First-principles data

Formula	Symmetry	Case	Functional	Remark	Result
tetragonal manganese cobalt silicide (MnCo2Si)	P4/mmm	neutral V(Mn) defect, periodic cell with 32 atoms	r2SCAN+rVV10	-	density of states within about 0.4 eV of the Fermi level 0.485 states/eV per atom; net spin moment of the cell 33.22 μB; largest spin moment on one atom 3.112 μB
tetragonal barium ruthenium rhodium germanide (Ba2RuRhGe2)	P-4m2	neutral V(Rh) defect, periodic cell with 24 atoms	rev-vdW-DF2	-	density of states within about 0.4 eV of the Fermi level 0.655 states/eV per atom
monoclinic In-Al compound In2Al	C2/c	Ga(Al) defect, sublattice concentration 1/8	BLYP	-	density of states within about 0.4 eV of the Fermi level 0.404 states/eV per atom
rhombohedral barium palladium germanide (BaPdGe2)	R-3m	neutral V(Ge) defect, periodic cell with 52 atoms	BEEF-vdW	-	density of states within about 0.4 eV of the Fermi level 0.374 states/eV per atom
cubic palladium telluride (Pd3Te4)	Fd-3m	-	DFT (LDA)	-	density of states within about 0.4 eV of the Fermi level 0.552 states/eV per atom
triclinic Sn3Si4C3	P1	neutral O(i) defect, periodic cell with 30 atoms	SG4	-	density of states within about 0.4 eV of the Fermi level 0.174 states/eV per atom
KNi2Sb2P2	Immm	-	DFT-r2SCAN	-	density of states within about 0.4 eV of the Fermi level 0.416 states/eV per atom
cubic ordered In0.875Al0.125	Fm-3m	Mg(In) defect (next to 12 In), sublattice concentration 1/28	DFT-r2SCAN	doubtful	density of states within about 0.4 eV of the Fermi level 0.517 states/eV per atom
tetragonal Rh-Zn-In compound Rh2ZnIn5	P4_2/m	neutral In(Zn) defect, periodic cell with 32 atoms	BEEF-vdW	-	density of states within about 0.4 eV of the Fermi level 0.335 states/eV per atom
monoclinic Ca-Pd-Cu compound CaPd6Cu6	C2/m	neutral V(Pd) defect (site 2 of 3), periodic cell with 26 atoms	HISS	-	density of states within about 0.4 eV of the Fermi level 0.193 states/eV per atom
TiIrCo6	P4/mmm	neutral Co-on-Ir antisite, 32-atom cell	DFT-r2SCAN	doubtful	density of states within about 0.4 eV of the Fermi level 0.799 states/eV per atom; spin polarisation near the Fermi level -58.86 %; net spin moment of the cell 40.23 μB; largest spin moment on one atom 2.015 μB
tetragonal niobium iron silicide (Nb5Fe4Si4)	I4/m	-	DFT (LDA)	-	density of states within about 0.4 eV of the Fermi level 0.700 states/eV per atom
WMoSn	I4/mmm	-	DFT-HSE06	-	density of states within about 0.4 eV of the Fermi level 0.272 states/eV per atom
Mg3Ru2Ga3	P-62m	Ni substituting for Ru, 1 in 6	DFT-r2SCAN	-	density of states within about 0.4 eV of the Fermi level 0.456 states/eV per atom
cubic ordered BaTa0.5Nb0.5O3	Fm-3m	-	DFT (LDA)	-	density of states within about 0.4 eV of the Fermi level 0.254 states/eV per atom
orthorhombic ordered NbPdSi0.5Ge0.5	Pmn2_1	-	DFT-r2SCAN	-	density of states within about 0.4 eV of the Fermi level 0.542 states/eV per atom; energy of mixing from NbPdSi and NbPdGe in the Pnma structure 1.259 meV/atom
tetragonal Fe-Al compound FeAl2	P4/mmm	-	DFT-PBEsol	-	density of states within about 0.4 eV of the Fermi level 0.606 states/eV per atom; spin polarisation near the Fermi level -35.63 %; largest spin moment on one atom 0.866 μB
full-Heusler LiIrGa2	-	Si(Ga) defect, sublattice concentration 1/16	DFT (LDA)	-	density of states within about 0.4 eV of the Fermi level 0.403 states/eV per atom
monoclinic titanium vanadium tungsten nitride (TiVW4N6)	Pm	O(N) defect (site 4 of 6), sublattice concentration 1/12	DFT-r2SCAN	-	density of states within about 0.4 eV of the Fermi level 0.472 states/eV per atom
monoclinic lead selenide (Pb6Se5)	C2/m	-	DFT-HSE06	-	density of states within about 0.4 eV of the Fermi level 0.134 states/eV per atom
cubic Ta-W-Ru compound Ta2WRu	Fm-3m	neutral Ru(W) defect, periodic cell with 32 atoms	optB88-vdW	-	density of states within about 0.4 eV of the Fermi level 0.543 states/eV per atom
trigonal Ni-Cu-Al compound Ni2Cu4Al9	P-3m1	Cd(Cu) defect (next to 8 Al and 3 Ni), sublattice concentration 1/12	vdW-DF2	-	density of states within about 0.4 eV of the Fermi level 0.291 states/eV per atom
rhombohedral tantalum titanium carbide (Ta4Ti3C7)	R3m	Hf(Ti) defect (site 2 of 3), 16.7% Hf doping	DFT-PBEsol	-	density of states within about 0.4 eV of the Fermi level 0.284 states/eV per atom
V2CrS6	P-1	Mo substituting for Cr, 1 in 4	SOGGA11	-	density of states within about 0.4 eV of the Fermi level 0.516 states/eV per atom; spin polarisation near the Fermi level -6.85 %; net spin moment of the cell 5.122 μB; largest spin moment on one atom 2.058 μB
hexagonal strontium rhodium arsenide (SrRh6As4)	P-6m2	neutral As(Rh) defect (12-fold site), periodic cell with 33 atoms	HSE12s	-	density of states within about 0.4 eV of the Fermi level 0.369 states/eV per atom
cubic barium lutetium tungsten oxide (Ba2LuWO6)	Fm-3m	-	DFT-HSE06	-	density of states within about 0.4 eV of the Fermi level 0.262 states/eV per atom
trigonal Ca-Mg-Pd-Ga compound CaMgPd2Ga2	P-3m1	-	HSEsol	doubtful	density of states within about 0.4 eV of the Fermi level 0.358 states/eV per atom
La5CuBi3	P63/mcm	Co substituting for Cu, 1 in 4	DFT-PBEsol	doubtful	density of states within about 0.4 eV of the Fermi level 1.010 states/eV per atom; net spin moment of the cell 0.561 μB
TiNiAl5	P4/mmm	Zn substituting for Ni, 1 in 4	DFT-PBEsol	-	density of states within about 0.4 eV of the Fermi level 0.514 states/eV per atom
rhombohedral platinum palladium silicide (Pt2PdSi4)	R-3m	Ag(Pt) defect, sublattice concentration 1/8	r2SCAN+SOC	-	density of states within about 0.4 eV of the Fermi level 0.295 states/eV per atom
rhombohedral indium chromium vanadium telluride (InCr3VTe8)	R3m	-	optB88-vdW	-	density of states within about 0.4 eV of the Fermi level 0.361 states/eV per atom; spin polarisation near the Fermi level 75.89 %; largest spin moment on one atom 3.022 μB
V7Pt	I4/mmm	W substituting for V (next to 4 Pt and 10 V), 1 in 28	BEEF-vdW	-	density of states within about 0.4 eV of the Fermi level 0.928 states/eV per atom